Within r²SCAN+rVV10//rev-vdW-DF2, MoO((CH3)3CN) adsorbed on Mo(111) (remark: the same calculation in rev-vdW-DF2 missed its lab check) is found to have a formation energy relative to Mo(s), CH4(g), NH3(g), H2O(g) and H2(g) of -0.56 eV.
oxygen interstitial (O_i) in amorphous Ga-Zn oxide with Ga:Zn = 5:1 (at a site where it rests at charge 0 as a peroxide ion, with O bonded to Ga at 1.87 Å, and O bonded to Ga at 1.87 Å, Ga at 2.11 Å, Fermi level at the conduction band minimum, against ½O2) was studied in HSE06 (relaxed in HSE06) (remark: a learned potential made the glass; not checked against measurements, and a related check on crystals missed; one site in one model), where its formation energy of the defect in the 0 charge state equals 1.36 eV.
interstitial O in amorphous In-Ga-Zn oxide (In:Ga:Zn = 2:1:1) (at a site where it rests at charge 0 as a peroxide ion, with O bonded to Ga at 1.87 Å, In at 2.22 Å, and O bonded to Zn at 2.12 Å, In at 2.13 Å, In at 2.50 Å, Fermi level at the conduction band minimum, against ½O2) was studied in HISS (remark: a learned potential made the glass; not checked against measurements, and a related check on crystals missed; a single hole may be bound too weakly; one site in one model; includes a lasting rearrangement of the glass), where its formation energy of the defect in the -1 charge state equals 0.11 eV.
interstitial H in amorphous InGaZnO4 (cooling rate of 3 × 10¹² K/s) (mean over 3 sites with 1 In around the site, Fermi level at the conduction band minimum, against ½H2) was studied in HSE06 (remark: a learned potential made the glass; not checked against measurements), where its formation energy E_form at net charge -1, using only hydride-type structures at net charge -1 equals 1.40 eV.
single-atom C adsorbate on the Ru(10-15) facet was studied in RPBE//rev-vdW-DF2 (remark: the same calculation in rev-vdW-DF2 missed its lab check), where its ΔE_form (ref. CH4(g) and H2(g)) equals 1.41 eV.
Within optB88-vdW//rev-vdW-DF2, oxygen adatom on carbon-precovered rhodium (111) (4.0 × 10¹⁴ C atoms/cm²) (1.01 nm² cell) (remark: the same calculation in rev-vdW-DF2 missed its lab check on clean surfaces) is found to have a ΔE_form (ref. H2O(g) and H2(g)) of 0.49 eV and an adsorption energy relative to that on the clean surface (positive = destabilized) of 0.33 eV.
interstitial O in amorphous In-Ga-Zn oxide (In:Ga:Zn = 5:1:3) (at a site where it rests at charge 0 as a peroxide ion, with O bonded to Zn at 1.97 Å, In at 2.35 Å, and O bonded to In at 2.11 Å, In at 2.16 Å, Fermi level at the conduction band minimum, against ½O2) was studied in DD-PBE0 (remark: a learned potential made the glass; not checked against measurements, and a related check on crystals missed; a single hole may be bound too weakly; one site in one model), where its formation energy of the defect in the -1 charge state equals 0.49 eV.
amorphous gallium zinc oxide (1:1 Ga:Zn) with one O replaced by N (at an O site originally bonded to Ga at 1.91 Å, Zn at 1.98 Å, Zn at 2.00 Å, Zn at 2.02 Å, Fermi level at the conduction band minimum, against ½N2 and ½O2) was studied in r2SCAN (remark: a learned potential made the glass; not checked against measurements, and a related check on crystals missed; one site in one model), where its formation energy of the defect in the +1 charge state equals 5.44 eV and its formation energy of the defect in the -1 charge state equals 4.05 eV.
one added water molecule (whole or as two hydroxyls) in amorphous In-Ga-Zn oxide (In:Ga:Zn = 3:2:1) (at a site beside a void where it rests at charge 0 as two hydroxyls, with O bonded to In at 2.11 Å, In at 2.14 Å, and O bonded to Zn at 1.99 Å, In at 2.06 Å, Fermi level at the conduction band minimum, against water vapour) was studied in HSE06 (relaxed in HSE06) (remark: a learned potential made the glass; not checked against measurements, and a related check on crystals missed; without dispersion; one site in one model), where its formation energy of the defect in the 0 charge state equals -0.86 eV.
Within HISS, F on O's site in amorphous In-Ga oxide (In:Ga = 1:5) (at an O site originally bonded to Ga at 1.85 Å, Ga at 1.85 Å, Ga at 1.89 Å, Fermi level at the conduction band minimum, against ½F2 and ½O2) (remark: a learned potential made the glass; not checked against measurements; one site in one model; the ion has left its site, so it's more like an interstitial near a neutral vacancy) is found to have a formation energy of the defect in the -1 charge state of 0.74 eV.
Within optB88-vdW//rev-vdW-DF2, CHC adsorbed on Si-terminated PtSi(011) (axes b < a < c) (remark: the same calculation in rev-vdW-DF2 missed its lab check) is found to have a ΔE_form (ref. CH4(g) and H2(g)) of 3.41 eV.
CHOH on the (111) surface of copper was studied in r²SCAN+rVV10//rev-vdW-DF2 (remark: the same calculation in rev-vdW-DF2 missed its lab check), where its ΔEf (vs. CH4(g), H2O(g), H2(g)) equals 2.55 eV.